DFT results

We ran HSE06@PBE on InGaO3 in R3c, no. 161 (+2% biaxial strain in the (10-10) plane, other dimensions held) and found that its calculated band gap E_g is 2.97 eV. In experiments on unstrained InGaO3 (β-Ga2O3 type, C2/m), the band gap is 3.3 eV (approximate).
We ran PBEsol on AgCuIn2S4 in I-4, no. 82 (remark: doubtful: the gap is so narrow that the bands may be crossed or inverted) and found that its calculated band gap E_g is 0.05 eV.
We ran r2SCAN on hcp iron (at 6 GPa) and found that its electronic density of states near the Fermi level (within about 0.2 eV) is 1.143 states/eV per atom and its Fermi velocity averaged over the Fermi surface is 3.798 10⁵ m/s.
We ran PBE+D3 on hcp lithium metal in P6_3/mmc, no. 194 and found that its minimum optical phonon frequency ω_min at the Γ point (imaginary modes negative) is 126.7 cm-1.